First-principles data

- epitaxial BaTiO3/Ge(100) interface, with 0 added O atoms: r2SCAN+rVV10 (remark: carriers leaked into the film; not checked against measurements) optical dielectric constant of the film along the surface normal 5.72
- Fd-3m La2Hf2O7(110) on Fm-3m Ir(110): r2SCAN+rVV10 (remark: this method missed its lab check) optical dielectric constant of the film along the surface normal 4.33
- Fd-3m ZnGa2O4(100) on I41/amd Mo2N(001): r2SCAN+rVV10 (remark: this method missed its lab check) optical dielectric constant of the film along the surface normal 3.87
- cubic ZrO2(111)/ML MoS2 interface: r2SCAN+rVV10 (remark: this method missed its lab check) optical dielectric constant of the film along the surface normal 5.34
- cubic LaAlO3(110)/TiN(100) interface: r2SCAN+rVV10 (remark: this method missed its lab check) optical dielectric constant of the film along the surface normal 4.47
- Pca21 ZrO2(100) on Pnma NiSi(001): r2SCAN+rVV10 (remark: carriers leaked into the film; this method missed its lab check) optical dielectric constant of the film along the surface normal 4.91
- monoclinic ZrO2(110)/TiN(100) interface: r2SCAN+rVV10 (remark: this method missed its lab check) optical dielectric constant of the film along the surface normal 5.00
- HfO2(011) [Pbca]/WC(11-20) interface: r2SCAN+rVV10 (remark: this method missed its lab check) optical dielectric constant of the film along the surface normal 4.80